Within DD-PBE0+SOC, SbP<sub>3</sub>O<sub>4</sub>F<sub>4</sub> [No. 1] is found to have a calculated band gap of 5.65 eV.
TiIrCu [No. 63] was studied in DFT (LDA), where its density of states within about 0.2 eV of the Fermi level equals 0.684 states/eV per atom.